Formula & Case & Method & Remark & Y 3d5/2 core-level binding energy (CLBE, from the surface's pre-adsorption vacuum level, aligned to one measured peak) [eV] \\
\hline
bixbyite Y2O3 exposing an adsorbate-free (111) plane & surface Y atom (bonded to 5 O, and to 2 F of the adsorbate; 0.8 Å below the adsorbate-free surface's top heavy atom) beside reacted MoF6 (split into F5Mo (on O and Y) and F (on Y)), areal coverage of 0.52 per square nanometer & HSE06 ΔSCF on r²SCAN+rVV10 geometries & its lab check passed, but had no case like this; its calibration, in a metal, may not carry over; other products may be lower; less sure for a transition metal in a compound & 161.34 \\